Computed values

SrFeO3 (strontium ferrate(IV)) (C2/m, monoclinic); r2SCAN; density: 5.25 g cm⁻³; energy relative to competing phases: 80 meV atom⁻¹; cohesive energy: 5.20 eV atom⁻¹; vs experiment: SrFeO3 (perovskite, Pm-3m): density = 5.488 g/cm³ (from unit-cell volume)
RbPaF6 (Cmme, orthorhombic); r2SCAN; density: 4.97 g cm⁻³; energy relative to competing phases: -37 meV atom⁻¹; cohesive energy: 5.45 eV atom⁻¹
Yb2Ni12P7 (P-6); r2SCAN; density: 8.29 g cm⁻³; energy relative to competing phases: -13 meV atom⁻¹; cohesive energy: 4.76 eV atom⁻¹; total DOS at the Fermi energy: 0.76 per eV per atom
AgTaS2 (P6_3/mmc, hexagonal); r²SCAN+rVV10; density: 7.86 g cm⁻³; cohesive energy: 5.32 eV atom⁻¹; total DOS at the Fermi energy: 0.138 per eV per atom
MgAl2H8 (magnesium aluminum hydride) (Immm, orthorhombic); r2SCAN; density: 1.39 g cm⁻³; energy relative to competing phases: 26 meV atom⁻¹; cohesive energy: 2.60 eV atom⁻¹; vs experiment: MgAl2H8 (P-3m1): density = 1.1 g/cm³
K2NiO3 (C2/c, monoclinic); r2SCAN; density: 3.45 g cm⁻³; energy relative to competing phases: 33 meV atom⁻¹; cohesive energy: 3.74 eV atom⁻¹
Mo2Ir (Cmcm, orthorhombic); r²SCAN+rVV10; density: 14.13 g cm⁻³; cohesive energy: 6.59 eV atom⁻¹; total DOS at the Fermi energy: 0.81 per eV per atom
Ca2MnAlO5 (Ima2); r²SCAN+U; density: 3.73 g cm⁻³; energy relative to competing phases: -6 meV atom⁻¹; total DOS at the Fermi energy: 0.06 per eV per atom
HfTiO4 (C2/m); r2SCAN; density: 6.34 g cm⁻³; cohesive energy: 7.27 eV atom⁻¹; vs experiment: HfTiO4 (Pbcn): density = 7.21 g/cm³
KAs2O3Cl (R3m); r²SCAN+rVV10; density: 3.41 g cm⁻³; energy relative to competing phases: 0 meV atom⁻¹; cohesive energy: 4.01 eV atom⁻¹
CoS (R-3m); r2SCAN; density: 5.29 g cm⁻³; energy relative to competing phases: 163 meV atom⁻¹; cohesive energy: 4.19 eV atom⁻¹; total DOS at the Fermi energy: 0.39 per eV per atom; vs experiment: CoS (P63/mmc): density = 5.95 g/cm³, cohesive energy = 4.1 eV per atom
Cs4Mn3F13 (P4/mmm, tetragonal); r2SCAN; density: 4.44 g cm⁻³; cohesive energy: 4.16 eV atom⁻¹
U2Mo (P6/mmm, hexagonal); PBE; density: 17.18 g cm⁻³; energy relative to competing phases: 43 meV atom⁻¹; cohesive energy: 6.24 eV atom⁻¹; total DOS at the Fermi energy: 1.61 per eV per atom
CsAlCl4 (I41/a); r²SCAN+rVV10; density: 2.57 g cm⁻³; energy relative to competing phases: 28 meV atom⁻¹; cohesive energy: 3.74 eV atom⁻¹
Na3Ni11Co3O28 (P1); r²SCAN+rVV10; density: 4.84 g cm⁻³; energy relative to competing phases: 11 meV atom⁻¹; cohesive energy: 4.54 eV atom⁻¹
MgSiAs2 (Pmc21); r2SCAN; density: 3.58 g cm⁻³; cohesive energy: 3.40 eV atom⁻¹
Fe2Ga7N9 (P31m, trigonal); r²SCAN+rVV10; density: 5.93 g cm⁻³; energy relative to competing phases: 37 meV atom⁻¹; cohesive energy: 4.68 eV atom⁻¹
hexagonal pentaniobium trisilicide; PBE; density: 6.96 g cm⁻³; energy relative to competing phases: 92 meV atom⁻¹; cohesive energy: 6.67 eV atom⁻¹; total DOS at the Fermi energy: 0.61 per eV per atom; vs experiment: density = 7.05 g/cm³ (hexagonal, stabilized by carbon, nitrogen and boron)
Ni4BeB (P6_222, hexagonal); r2SCAN; density: 7.93 g cm⁻³; energy relative to competing phases: 61 meV atom⁻¹; cohesive energy: 5.02 eV atom⁻¹; total DOS at the Fermi energy: 0.66 per eV per atom
Eu2Ga3Ge (P-6m2, hexagonal); r2SCAN; density: 6.90 g cm⁻³; cohesive energy: 3.46 eV atom⁻¹; total DOS at the Fermi energy: 0.61 per eV per atom
CsLiBe2As2 (P-3m1, trigonal); r²SCAN+rVV10; density: 4.19 g cm⁻³; cohesive energy: 3.23 eV atom⁻¹
Ce2TiO6 (Ccce); r2SCAN; density: 6.24 g cm⁻³; cohesive energy: 6.84 eV atom⁻¹
SrLu2O4 (strontium lutetium oxide) (P2/m, monoclinic); r2SCAN; density: 7.39 g cm⁻³; energy relative to competing phases: 153 meV atom⁻¹; cohesive energy: 6.60 eV atom⁻¹
AgCo3CrS5 (R3m); r2SCAN; density: 4.41 g cm⁻³; cohesive energy: 4.11 eV atom⁻¹